{"formula": "Ta3CS3", "sg": "P21/m", "xc": "DFT-r2SCAN", "bare Drude plasma energy [eV]": 2.97, "minimum unscreened plasma energy over polarizations [eV]": 1.17, "lowest plasmon energy [eV]": 22.47, "solar absorptance αs (opaque) [%]": 52, "luminous transmittance T_lum for a 10 nm thin film [%]": 25, "width of the photon-energy range with hyperbolic dispersion [eV]": 0.64}
{"formula": "TaBiSrO6", "sg": "P-31c", "xc": "DFT-r2SCAN", "dE_g/dP [meV/GPa]": 28.9, "theoretical change in band gap per unit volumetric strain [eV]": -2.24, "theoretical rate of change of the minimum vertical gap with the natural logarithm of volume [eV]": -2.70, "bulk modulus of elasticity [GPa]": 77.7}